{"formula": "gas-phase reaction ZrF(OH)⁻ → Zr(OH)⁻ + F", "xc": "ωB97M-V//ωB97X-D3(BJ)", "remark": "not checked against measurements", "E_diss at 0 K [eV]": 7.01}
{"formula": "CH3N(CH)CH* fragmentation step giving CH3NCH* + CH* on an Ir(111) slab", "xc": "non-spin-polarized r2SCAN+rVV10//rev-vdW-DF2", "remark": "the same calculation in rev-vdW-DF2 missed its lab check; these minima needn't be the lowest", "activation barrier of the forward step, referenced to the local minimum just before the saddle point [eV]": 0.699, "reverse barrier from the local minimum just after the transition state [eV]": 1.309}
{"formula": "monoclinic (P21/c) ZrO2 with Al on 6.25% of the cation sites and F on 3.12% of the anion sites", "case": "stress-free, one quasi-random Zr30Al2O62F2 cell", "xc": "r2SCAN", "remark": "not checked against measurements", "average high-frequency dielectric constant ε∞": 4.70}
{"formula": "the gas-phase abstraction Al(C2H5)3 + CH3 → Al(CH3CH)(C2H5)2 + CH4", "xc": "transition-state theory with Eckart tunneling on r2SCAN-D4//ωB97X-D3(BJ)", "common logarithm of the high-pressure limiting rate coefficient in cm³ molecule⁻¹ s⁻¹ at 100 °C": -14.9, "common logarithm of the high-pressure limiting rate coefficient in cm³ molecule⁻¹ s⁻¹ at 200 °C": -14.4, "common logarithm of the high-pressure limiting rate coefficient in cm³ molecule⁻¹ s⁻¹ at 300 °C": -14.1, "common logarithm of the high-pressure limiting rate coefficient in cm³ molecule⁻¹ s⁻¹ at 400 °C": -13.8}
{"formula": "beta-Si3N4", "sg": "P63/m", "case": "Re on Si's site, net spin 1 μB at charge 0 and 0 μB at charge -1", "xc": "HSE06", "remark": "such values missed their lab check", "ΔE_rel at q = 0, initial geometry q = -1 [eV]": 0.66, "Huang–Rhys factor in charge state 0, starting from the geometry of charge state -1": 14, "accepting-mode phonon energy ħΩ for charge state 0, along the 0/-1 configuration coordinate [meV]": 37, "ΔE_rel at q = -1, initial geometry q = 0 [eV]": 0.67, "Huang–Rhys factor in charge state -1, starting from the geometry of charge state 0": 14, "accepting-mode phonon energy ħΩ for charge state -1, along the 0/-1 configuration coordinate [meV]": 38}
{"formula": "AlN(10-10) fully covered with Al–NH2 and N–H groups (one adsorbate per top-layer Al or N)", "case": "band of the wag of NH2 bonded to Al (mixed with the torsion of NH2 bonded to Al; 5 modes per cell) at the reacting site before the step N-H* + HfCl4 → N-HfCl3* + HCl, slab model with a cell area of 0.9 nm²", "xc": "rev-vdW-DF2", "remark": "less sure, as it couples to atoms that were held", "intensity-weighted band center in the harmonic approximation [1/cm]": 623}
{"formula": "gas-phase reaction SiH3(NH2) → SiH2 + NH3", "xc": "PBE0-D3(BJ)", "remark": "not checked against measurements", "enthalpy of activation at 298 K (one step) [kJ mol⁻¹]": 286.2, "entropy change from reactants to transition state at 298 K and 1 bar, one step [J/(mol K)]": 0}
{"formula": "gas-phase dissociation iPrCpH⁺ → iPrCp + H⁺", "case": "parent molecule: 1-isopropylcyclopentadiene", "xc": "ωB97M-V//ωB97X-D3(BJ)", "remark": "not checked against measurements", "E_diss at 0 K [eV]": 9.09}